Computed values

r²SCAN gives CsEuZnO₃ (space group Cmcm) an electron effective mass mn* (density of states) of 10 m_0, an effective DOS Nc (T = 300 K) of 8.3e+20 per cm³, an energy separation to the next conduction band of the same spin of 0.00 eV, an energy offset to the CBM of the other spin channel of 2.19 eV, a hole eff. mass of 3.0 m_0 and a mh* (DOS) of 4.2 m_0.
r²SCAN predicts that BaCu₂(TeO₃)₂Cl₂ (space group P2₁) has an electron effective mass mn* (density of states) of 3.1 m_0, an effective DOS Nc (T = 300 K) of 1.4e+20 per cm³, an energy separation to the next conduction band of the same spin of 0.09 eV, an energy offset to the CBM of the other spin channel of 0.28 eV, a hole eff. mass of 9.9 m_0 and a mh* (DOS) of 5.3 m_0.
r²SCAN predicts that Na2LiAgCl4 (space group Imma) has an electron effective mass mn* (density of states) of 0.41 m_0, an effective DOS Nc (T = 300 K) of 6.5e+18 per cm³, an energy separation between the two lowest conduction bands of 1.18 eV, a hole eff. mass of 3.2 m_0, a mh* (DOS) of 8.8 m_0 and a Nv at 300 K of 6.6e+20 per cm³.
r2SCAN+rVV10 predicts that BaZnSe₂ (space group Pmc2₁) has an electron effective mass mn* (density of states) of 0.36 m_0, an effective DOS Nc (T = 300 K) of 5.5e+18 per cm³, an energy separation between the two lowest conduction bands of 0.67 eV, a hole eff. mass of 1.1 m_0, a mh* (DOS) of 1.5 m_0 and a Nv at 300 K of 4.5e+19 per cm³.
r2SCAN+rVV10 gives Cs₂LiGeCl₅ (space group Cmc2₁) an electron effective mass mn* (density of states) of 2.6 m_0, an effective DOS Nc (T = 300 K) of 1.1e+20 per cm³, an energy separation between the two lowest conduction bands of 0.00 eV, a hole eff. mass of 3.4 m_0, a mh* (DOS) of 6.1 m_0 and a Nv at 300 K of 3.8e+20 per cm³.
r²SCAN gives CaCuMg14O16 (space group P4/mmm) an electron effective mass mn* (density of states) of 3.0 m_0, an effective DOS Nc (T = 300 K) of 1.3e+20 per cm³, an energy separation to the next conduction band of the same spin of 3.18 eV, an energy offset to the CBM of the other spin channel of 3.14 eV, a hole eff. mass of 6.8 m_0 and a mh* (DOS) of 4.8 m_0.
r2SCAN+rVV10 gives Na3Y2ScTe6 (space group C2/m) an electron effective mass mn* (density of states) of 1.4 m_0, an effective DOS Nc (T = 300 K) of 4.1e+19 per cm³, an energy separation between the two lowest conduction bands of 0.19 eV, a hole eff. mass of 0.50 m_0, a mh* (DOS) of 0.99 m_0 and a Nv at 300 K of 2.5e+19 per cm³.
r2SCAN+rVV10 gives CdIn2Se3S (space group P1) an electron effective mass mn* (density of states) of 0.16 m_0, an effective DOS Nc (T = 300 K) of 1.6e+18 per cm³, an energy separation between the two lowest conduction bands of 1.71 eV, a hole eff. mass of 0.85 m_0, a mh* (DOS) of 1.8 m_0 and a Nv at 300 K of 6e+19 per cm³.
r²SCAN predicts that YTaO₂(TeO₃)₂ (space group Cmce) has an electron effective mass mn* (density of states) of 2.3 m_0, an effective DOS Nc (T = 300 K) of 8.6e+19 per cm³, an energy separation between the two lowest conduction bands of 0.00 eV, a hole eff. mass of 2.0 m_0, a mh* (DOS) of 2.8 m_0 and a Nv at 300 K of 1.2e+20 per cm³.
r2SCAN+U gives La2NiIrO6 (space group P-1) an electron effective mass mn* (density of states) of 9.4 m_0, an effective DOS Nc (T = 300 K) of 7.3e+20 per cm³, an energy separation to the next conduction band of the same spin of 1.77 eV, a hole eff. mass of 3.5 m_0, a mh* (DOS) of 4.1 m_0 and a Nv at 300 K of 2.1e+20 per cm³.
r2SCAN+rVV10 gives HgAs (space group R-3m) an electron effective mass mn* (density of states) of 0.81 m_0, an effective DOS Nc (T = 300 K) of 1.8e+19 per cm³, an energy separation between the two lowest conduction bands of 0.56 eV, a hole eff. mass of 0.22 m_0, a mh* (DOS) of 1.6 m_0 and a Nv at 300 K of 5e+19 per cm³.
r2SCAN+rVV10 predicts that Ba₂MgBiAs (space group Cmc2₁) has an electron effective mass mn* (density of states) of 0.21 m_0, an effective DOS Nc (T = 300 K) of 2.3e+18 per cm³, an energy separation between the two lowest conduction bands of 0.47 eV, a hole eff. mass of 0.44 m_0, a mh* (DOS) of 0.63 m_0 and a Nv at 300 K of 1.3e+19 per cm³.
r²SCAN gives Ni2In-type SrF₂ an electron effective mass mn* (density of states) of 0.54 m_0, an effective DOS Nc (T = 300 K) of 9.8e+18 per cm³, an energy separation between the two lowest conduction bands of 1.34 eV, a hole eff. mass of 2.9 m_0, a mh* (DOS) of 4.8 m_0 and a Nv at 300 K of 2.7e+20 per cm³.
r²SCAN predicts that BaGeF₆ (space group Fm-3m) has an electron effective mass mn* (density of states) of 0.64 m_0, an effective DOS Nc (T = 300 K) of 1.3e+19 per cm³, an energy separation between the two lowest conduction bands of 2.31 eV, a hole eff. mass of 15 m_0, a mh* (DOS) of 38 m_0 and a Nv at 300 K of 6e+21 per cm³.
r²SCAN predicts that LiCaRhF₆ (space group P-31c) has an electron effective mass mn* (density of states) of 27 m_0, an effective DOS Nc (T = 300 K) of 3.6e+21 per cm³, an energy separation between the two lowest conduction bands of 0.00 eV, a hole eff. mass of 47 m_0 and an energy separation ΔE to the next valence band of 0.00 eV.
r2SCAN+U predicts that LiAgUCl₆ (space group P-31c) has an electron effective mass mn* (density of states) of 14 m_0, an effective DOS Nc (T = 300 K) of 1.3e+21 per cm³, an energy separation to the next conduction band of the same spin of 0.00 eV, an energy offset to the CBM of the other spin channel of 0.94 eV, a hole eff. mass of 5.7 m_0 and a mh* (DOS) of 6.4 m_0.
r²SCAN gives Ag2ZnF4 (space group Pbam) an electron effective mass mn* (density of states) of 0.48 m_0, an effective DOS Nc (T = 300 K) of 8.3e+18 per cm³, an energy separation between the two lowest conduction bands of 1.59 eV, a hole eff. mass of 4.8 m_0, a mh* (DOS) of 6.5 m_0 and a Nv at 300 K of 4.1e+20 per cm³.
r²SCAN predicts that Y₂Zr₂O₅Se₂ (space group I4/mmm) has an electron effective mass mn* (density of states) of 1.6 m_0, an effective DOS Nc (T = 300 K) of 5.1e+19 per cm³, an energy separation between the two lowest conduction bands of 0.02 eV, a hole eff. mass of 0.73 m_0, a mh* (DOS) of 2.2 m_0 and a Nv at 300 K of 8.2e+19 per cm³.
r2SCAN+U predicts that inverse trirutile V₂WO₆ has an electron effective mass mn* (density of states) of 2.3 m_0, an effective DOS Nc (T = 300 K) of 8.7e+19 per cm³, an energy separation to the next conduction band of the same spin of 0.04 eV, a hole eff. mass of 5.2 m_0, a mh* (DOS) of 9.7 m_0 and a Nv at 300 K of 7.5e+20 per cm³.
r2SCAN+rVV10 gives C₂H₅ClCuO₄ (space group P2₁/c) an electron effective mass mn* (density of states) of 9.1 m_0, an effective DOS Nc (T = 300 K) of 6.9e+20 per cm³, an energy separation to the next conduction band of the same spin of 0.00 eV, an energy offset to the CBM of the other spin channel of 3.28 eV, a hole eff. mass of 4.6 m_0 and a mh* (DOS) of 5.4 m_0.
r²SCAN predicts that YSc₂PuO₈ (space group Cmmm) has an electron effective mass mn* (density of states) of 9.7 m_0, an effective DOS Nc (T = 300 K) of 7.6e+20 per cm³, an energy separation to the next conduction band of the same spin of 0.01 eV, a hole eff. mass of 1.4 m_0, a mh* (DOS) of 5.9 m_0 and a Nv at 300 K of 3.6e+20 per cm³.
r2SCAN+rVV10 gives K2MgPuSe4 (space group P2/m) an electron effective mass mn* (density of states) of 10 m_0, an effective DOS Nc (T = 300 K) of 8.4e+20 per cm³, an energy separation to the next conduction band of the same spin of 0.00 eV, a hole eff. mass of 2.8 m_0, a mh* (DOS) of 4.2 m_0 and a Nv at 300 K of 2.2e+20 per cm³.
r2SCAN+rVV10 gives HgIn2Se4 (space group I-4) an electron effective mass mn* (density of states) of 0.12 m_0, an effective DOS Nc (T = 300 K) of 1e+18 per cm³, an energy separation between the two lowest conduction bands of 1.79 eV, a hole eff. mass of 0.64 m_0, a mh* (DOS) of 1.4 m_0 and a Nv at 300 K of 4e+19 per cm³.
r2SCAN+rVV10 predicts that TlBiCu₂Cl₆ (space group R-3) has an electron effective mass mn* (density of states) of 0.78 m_0, an effective DOS Nc (T = 300 K) of 1.7e+19 per cm³, an energy separation between the two lowest conduction bands of 0.37 eV, a hole eff. mass of 7.7 m_0, a mh* (DOS) of 13 m_0 and a Nv at 300 K of 1.2e+21 per cm³.
r2SCAN+rVV10 predicts that PbS (space group I4/mmm) has an electron effective mass mn* (density of states) of 0.61 m_0, an effective DOS Nc (T = 300 K) of 1.2e+19 per cm³, an energy separation between the two lowest conduction bands of 3.61 eV, a hole eff. mass of 0.28 m_0, a mh* (DOS) of 0.85 m_0 and a Nv at 300 K of 2e+19 per cm³. As measured, PbS (halite, Fm-3m) has a hole mass of 0.1 m_e (density-of-states).
r2SCAN+rVV10 gives ZnIn₂Po₄ (space group I-4) an electron effective mass mn* (density of states) of 0.041 m_0, an effective DOS Nc (T = 300 K) of 2.1e+17 per cm³, an energy separation between the two lowest conduction bands of 0.85 eV, a hole eff. mass of 0.38 m_0, a mh* (DOS) of 0.93 m_0 and a Nv at 300 K of 2.2e+19 per cm³.
r2SCAN+rVV10 gives HgGa₂I₂ (space group R-3m) an electron effective mass mn* (density of states) of 1.4 m_0, an effective DOS Nc (T = 300 K) of 4e+19 per cm³, an energy separation between the two lowest conduction bands of 0.16 eV, a hole eff. mass of 0.69 m_0, a mh* (DOS) of 0.76 m_0 and a Nv at 300 K of 1.7e+19 per cm³.
r²SCAN predicts that Rb₄PbU₃O₁₂ (space group Im-3m) has an electron effective mass mn* (density of states) of 22 m_0, an effective DOS Nc (T = 300 K) of 2.6e+21 per cm³, an energy separation between the two lowest conduction bands of 0.00 eV, a hole eff. mass of 4.4 m_0, a mh* (DOS) of 6.9 m_0 and a Nv at 300 K of 4.5e+20 per cm³.
r2SCAN+rVV10 predicts that Rb₂YScTe₄ (space group P2/m) has an electron effective mass mn* (density of states) of 1.4 m_0, an effective DOS Nc (T = 300 K) of 4.1e+19 per cm³, an energy separation between the two lowest conduction bands of 0.02 eV, a hole eff. mass of 0.49 m_0, a mh* (DOS) of 1.0 m_0 and a Nv at 300 K of 2.5e+19 per cm³.
r2SCAN+rVV10 predicts that BaGa₂Se₄ (space group I422) has an electron effective mass mn* (density of states) of 0.36 m_0, an effective DOS Nc (T = 300 K) of 5.4e+18 per cm³, an energy separation between the two lowest conduction bands of 1.76 eV, a hole eff. mass of 0.99 m_0, a mh* (DOS) of 3.4 m_0 and a Nv at 300 K of 1.6e+20 per cm³.
r2SCAN+rVV10 gives Ba₅Bi₃O (space group I4/mcm) an electron effective mass mn* (density of states) of 4.4 m_0, an effective DOS Nc (T = 300 K) of 2.3e+20 per cm³, an energy separation to the next conduction band of the same spin of 0.00 eV, a hole eff. mass of 1.0 m_0, a mh* (DOS) of 2.5 m_0 and a Nv at 300 K of 1e+20 per cm³.
r²SCAN predicts that CaMg₅P₄ (space group P-3m1) has an electron effective mass mn* (density of states) of 2.2 m_0, an effective DOS Nc (T = 300 K) of 8.3e+19 per cm³, an energy separation between the two lowest conduction bands of 0.38 eV, a hole eff. mass of 0.45 m_0, a mh* (DOS) of 0.66 m_0 and a Nv at 300 K of 1.3e+19 per cm³.